Calculated properties

B6O (space group R-3m), -3% biaxial strain in the (0001) plane by LAK => strain energy 32.96 meV per atom, mean in-plane normal stress in the tension-positive convention -24.57 GPa
sphalerite-type CdTe, under biaxial strain of -1% in the (001) plane by PET-MAD-S 1.6 (machine-learned potential) => strain energy 0.601 meV per atom, mean in-plane normal stress in the tension-positive convention -0.300 GPa
c-BN, under biaxial strain of -3% in the (001) plane by PBE => strain energy 31.29 meV per atom, mean in-plane normal stress in the tension-positive convention -29.10 GPa
2H-AlN, uniaxial strain ∥ [11-20]: +1.5% by TPSS => strain energy 2.259 meV per atom, uniaxial stress (tension positive) 4.642 GPa
zinc-blende Sn0.5Ge0.5, under biaxial strain of -1.6% in the (001) plane by GFN1-xTB (tight binding) => strain energy 3.179 meV per atom, mean in-plane normal stress in the tension-positive convention -1.149 GPa
gray tin (Sn), uniaxial strain ∥ [110]: -1.6% by PET-OMAD-S (machine-learned potential) => strain energy 1.522 meV per atom, uniaxial stress (tension positive) -0.856 GPa
fcc Ca, +1.5% shear, axes [001] and [110] by MEAM (force field) => strain energy 0.308 meV per atom, shearing stress 0.152 GPa
fcc Ag, under biaxial strain of -2% in the (001) plane by PET-OMat-S (machine-learned potential) => strain energy 3.145 meV per atom, mean in-plane normal stress in the tension-positive convention -1.387 GPa
zinc-blende ZnS (space group F-43m), -1% biaxial strain in the (001) plane by PET-OMAD-S (machine-learned potential) => strain energy 1.107 meV per atom, mean in-plane normal stress in the tension-positive convention -0.926 GPa
hexagonal InN, under biaxial strain of -0.8% in the (0001) plane by GFN1-xTB (tight binding) => strain energy 0.924 meV per atom, mean in-plane normal stress in the tension-positive convention -1.073 GPa
zinc-blende Si0.5Ge0.5, under biaxial strain of +1% in the (001) plane by Tersoff (force field) => strain energy 2.000 meV per atom, mean in-plane normal stress in the tension-positive convention 1.490 GPa
TiSiC2 (space group P3m1, trigonal), uniaxial strain ∥ [1-100]: +1% by MACE-MPA-0 (machine-learned potential) => strain energy 0.539 meV per atom, uniaxial stress (tension positive) 1.441 GPa
ordered Sn0.25Si0.75 (space group P-4m2, tetragonal), under biaxial strain of +1.5% in the (001) plane by r2SCAN => strain energy 4.595 meV per atom, mean in-plane normal stress in the tension-positive convention 2.050 GPa
AlBNP (space group R3m, rhombohedral), +1.5% shear, axes [1-100] and [0001] by PET-MAD-S 1.6+D3(BJ) (machine-learned potential) => strain energy 0.637 meV per atom, shearing stress 1.261 GPa
wurtzite GaN (space group P63mc), -1% uniaxial strain along [0001] by GFN1-xTB (tight binding) => strain energy 0.750 meV per atom, uniaxial stress (tension positive) -1.845 GPa
Li2O (space group Fm-3m), -3% biaxial strain in the (001) plane by LDA => strain energy 11.67 meV per atom, mean in-plane normal stress in the tension-positive convention -8.064 GPa
AlBAs2 (space group P-4m2), -0.5% uniaxial strain along [100] by MACE-MPA-0 (machine-learned potential) => strain energy 0.143 meV per atom, uniaxial stress (tension positive) -0.494 GPa
rock-salt YAs (space group Fm-3m, cubic), under biaxial strain of -4.5% in the (001) plane by r2SCAN => strain energy 76.39 meV per atom, mean in-plane normal stress in the tension-positive convention -12.37 GPa
strontiofluorite (SrF2), under biaxial strain of -3.6% in the (001) plane by PBE+D3(BJ) => strain energy 18.30 meV per atom, mean in-plane normal stress in the tension-positive convention -5.115 GPa
ordered Mg0.5Zn0.5O (space group P4/mmm, tetragonal), (110) biaxial strain, ε_∥ = +2.4%, ε_⊥ = 0 by LDA => strain energy 13.05 meV per atom, mean in-plane normal stress in the tension-positive convention 8.655 GPa
body-centered cubic Na, +3.38% shear, axes [110] and [001] by MACE-MPA-0 (machine-learned potential) => strain energy 0.787 meV per atom, shearing stress 0.203 GPa
SiSn (space group P63mc), +0.75% biaxial strain in the (0001) plane by r2SCAN => strain energy 1.457 meV per atom, mean in-plane normal stress in the tension-positive convention 1.138 GPa
tetragonal PbTiO3 (space group P4mm), -3% biaxial strain in the (001) plane by LAK => strain energy 10.90 meV per atom, mean in-plane normal stress in the tension-positive convention -4.933 GPa
ordered Sc0.5Al0.5N (space group P3m1, trigonal), under biaxial strain of -1.2% in the (0001) plane by PBEsol => strain energy 2.356 meV per atom, mean in-plane normal stress in the tension-positive convention -2.638 GPa